Calculated properties

Ta7Sb(110) (space group F4132) / r2SCAN / γ_surf: 2.5 J m-2
CsHgScTe3(010) (space group Cmcm) / r2SCAN / γ_surf: 0.2 J m-2
TaVNiB2(010) (space group Imm2), NM calculation / r2SCAN / γ_surf: 3.3 J m-2
Be2SnGeP4(123) (space group I-4) / r2SCAN (remark: may be polar) / γ_surf: 1.1 J m-2
Ti3TlN(110) (space group Pm-3m) / LDA / γ_surf: 2.3 J m-2
Ag2AuGe(010) (space group Pmm2) / r2SCAN (remark: perhaps lowered by a distortion) / γ_surf: 0.7 J m-2
Ca3Mg6SnGeSi3(10-12) (space group P63) / r2SCAN / γ_surf: 0.9 J m-2
CsGeH3(11-20) (space group R3m) / r2SCAN+rVV10 / γ_surf: 0.2 J m-2
AgGe2Br5(110) (space group C2/m) / r2SCAN+rVV10 / γ_surf: 0.2 J m-2
YMg5Al9C10(001) (space group P1) / r2SCAN / γ_surf: 1.4 J m-2
MgHf3N4(0001) (space group P63/mmc) / r2SCAN / γ_surf: 2.1 J m-2
Sc3MoO6(11-20) (space group R-3) / r2SCAN+U / γ_surf: 1.6 J m-2
AgGaGe2P4(101) (space group I-42m) / r2SCAN (remark: may be polar) / γ_surf: 0.8 J m-2
CdZn3Sb8 (space group P21), (103) surface / r2SCAN+rVV10 (remark: perhaps lowered by a distortion) / γ_surf: 0.5 J m-2
LiBaO(001) (space group P4/nmm) / r2SCAN / γ_surf: 0.4 J m-2
boron arsenide(10-10) (space group P63mc) / r2SCAN / γ_surf: 1.6 J m-2